Formula & Case & Functional & Remark & E_diss at 0 K [eV] \\
\hline
gas-phase reaction Si₂H₅Cl⁻ → Si₂H₅⁻ + Cl & parent molecule: chlorodisilane & ωB97M-V//ωB97X-D3(BJ) & not checked against measurements & 2.83 \\
gas-phase dissociation Ru(iPrCp)⁺ → Ru⁺ + iPrCp & - & ωB97M-V//ωB97X-D3(BJ) & not checked against measurements; an atom's spin-orbit lowering may be too small & 4.69 \\
gas-phase reaction SbOF⁻ → SbO + F⁻ & - & ωB97M-V//ωB97X-D3(BJ) & not checked against measurements & 3.00 \\
gas-phase reaction SeOCl₂⁻ → SeCl₂ + O⁻ & - & ωB97M-V//ωB97X-D3(BJ) & not checked against measurements & 4.92 \\